B2 CoFe(110) surface [Pm-3m, #221], d_slab = 4.0 Å by DFT-PBE -> net spin moment 2.25 μ_B/atom
CdCl2-type CoCl2 [R-3m, #166], sheet, number of layers: 3 by rev-vdW-DF2 -> net spin moment 1.00 μ_B/atom
CoPt2Ni [Pmmm], (110) surface, 8.7 Å film by DFT-PBEsol -> net spin moment 0.86 μ_B/atom
Co2Cu2Al [Imm2] by DFT (LDA) -> net spin moment 0.49 μ_B/atom